Task: estimate the WC result for FeCoNi3 (Cm).
Answer: average DOS within approximately ±0.4 eV of the Fermi level 1.082 states/eV per atom, spin polarisation of the electronic states near the Fermi level -59.96 % and maximum site-projected spin moment 2.689 μB

Q: What does LDA (VWN) give for AuCu4In (F-43m)?
A: The average DOS within approximately ±0.4 eV of the Fermi level is 0.335 states/eV per atom.

Q: What does DFT-r2SCAN give for a neutral Ta-on-Pt antisite (site 1 of 4) in Ta2Pt9Ni (P4/mmm) (24-atom simulation cell)?
A: The average DOS within approximately ±0.4 eV of the Fermi level is 0.531 states/eV per atom, the spin polarisation of the electronic states near the Fermi level is -20.96 %, the net spin magnetization integrated over the cell is 1.125 μB and the maximum site-projected spin moment is 0.464 μB.

Q: What does DFT-PBEsol give for a neutral Bi vacancy defect (site 1 of 4) in Ca4Ni3Bi8 (P-4m2) (30-atom simulation cell)?
A: The average DOS within approximately ±0.4 eV of the Fermi level is 0.658 states/eV per atom.

Q: What does DFT-r2SCAN give for a neutral Ir-on-Al antisite (13-fold site) in Ir2CoAl4 (R-3m) (28-atom cell)?
A: The average DOS within approximately ±0.4 eV of the Fermi level is 0.545 states/eV per atom.

Q: What does DFT-r2SCAN give for Te substituting for P in V5P3 (P63/mcm) (1 in 12)?
A: The average DOS within approximately ±0.4 eV of the Fermi level is 0.852 states/eV per atom.

Q: What does DFT-r2SCAN give for a neutral Pt vacancy defect (next to 8 Pt and 4 Y) in YCrPt6 (P4/mmm) (32-atom simulation cell)?
A: The average DOS within approximately ±0.4 eV of the Fermi level is 0.886 states/eV per atom, the spin polarisation of the electronic states near the Fermi level is 32.58 %, the net spin magnetization integrated over the cell is 11.62 μB and the maximum site-projected spin moment is 3.264 μB.

Task: estimate the DFT-r2SCAN result for a neutral Li interstitial in LiIrPb2O6 (R3) (30-atom cell).
Answer: average DOS within approximately ±0.4 eV of the Fermi level 0.398 states/eV per atom

Task: estimate the DFT-PBEsol result for a Ge atom occupying a Si lattice site (4-fold site) in Sr2MgAu4Si3 (P-4m2) (1/12 substitution).
Answer: average DOS within approximately ±0.4 eV of the Fermi level 0.391 states/eV per atom

Task: estimate the DFT-PBEsol result for a Co atom occupying a Fe lattice site (14-fold site) in Fe4Al3B2 (P4/mmm) (1/16 substitution).
Answer: average DOS within approximately ±0.4 eV of the Fermi level 0.515 states/eV per atom

Q: What does DFT-PBEsol give for a neutral O vacancy defect (site 1 of 8) in CaLa3Fe4O12 (Pm) (40-atom simulation cell)?
A: The average DOS within approximately ±0.4 eV of the Fermi level is 0.458 states/eV per atom, the spin polarisation of the electronic states near the Fermi level is -65.60 %, the net spin magnetization integrated over the cell is 24.56 μB and the maximum site-projected spin moment is 2.822 μB.

Task: estimate the SG4 result for a neutral Bi-on-Au antisite (site 2 of 4) in Au8Cu4Bi (C2/m) (26-atom cell).
Answer: average DOS within approximately ±0.4 eV of the Fermi level 0.363 states/eV per atom

Q: What does DFT-r2SCAN give for OsFeP2 (Pmc2_1)?
A: The average DOS within approximately ±0.4 eV of the Fermi level is 0.379 states/eV per atom, the VRH shear modulus G is 128.8 GPa, the Hill-averaged Young's modulus is 325.1 GPa, the VRH Poisson's ratio is 0.262, the longitudinal wave speed c_L in a polycrystal is 6.228 km s⁻¹ and the transverse acoustic velocity v_T in polycrystalline form is 3.536 km s⁻¹.

Task: estimate the r²SCAN+rVV10 result for Zr2CoPtCu2Al2 (P-4m2).
Answer: average DOS within approximately ±0.4 eV of the Fermi level 0.557 states/eV per atom

Task: estimate the DFT-PBEsol result for Al4NP2As (Pmm2).
Answer: average DOS within approximately ±0.4 eV of the Fermi level 0.041 states/eV per atom

Task: estimate the DFT-HSE06 result for Sc2Zn3In3 (Pmmm).
Answer: average DOS within approximately ±0.4 eV of the Fermi level 0.387 states/eV per atom

Q: What does DFT-HSE06 give for Mg2InGa (P4/mmm)?
A: The average DOS within approximately ±0.4 eV of the Fermi level is 0.342 states/eV per atom.

Q: What does r²SCAN+SOC give for a neutral Sn vacancy in WTiSn2S8 (C2/m) (24-atom cell)?
A: The average DOS within approximately ±0.4 eV of the Fermi level is 0.359 states/eV per atom.

Q: What does HSE06+D3(BJ) give for a Cl atom occupying an O lattice site (next to 2 Bi) in BaBi4O6Br2 (I4/mmm) (1/12 substitution) (remark: doubtful)?
A: The average DOS within approximately ±0.4 eV of the Fermi level is 0.070 states/eV per atom.

Task: estimate the DFT-PBEsol result for a neutral Cu vacancy (site 1 of 3) in Sr2Cu4GaSn3 (P-4m2) (30-atom cell).
Answer: average DOS within approximately ±0.4 eV of the Fermi level 0.449 states/eV per atom

Task: estimate the DFT-HSE06 result for a Ge atom occupying a Sb lattice site in AuSnSb (P2_13) (1/8 substitution).
Answer: average DOS within approximately ±0.4 eV of the Fermi level 0.328 states/eV per atom

Task: estimate the DFT-PBEsol result for a neutral Co vacancy defect in HfCoAs (Pnma) (24-atom simulation cell).
Answer: average DOS within approximately ±0.4 eV of the Fermi level 0.490 states/eV per atom

Q: What does DFT-PBEsol give for YFePdSi2 (I-4m2)?
A: The average DOS within approximately ±0.4 eV of the Fermi level is 0.606 states/eV per atom.

Task: estimate the v2-sregTM result for Hg substituting for Ga in D03 Fe3Ga (Fm-3m) (25% Hg) (remark: doubtful: the average over energy may be far from the value at the Fermi level itself, and can even change the other way).
Answer: average DOS within approximately ±0.4 eV of the Fermi level 0.868 states/eV per atom and spin polarisation of the electronic states near the Fermi level -42.43 %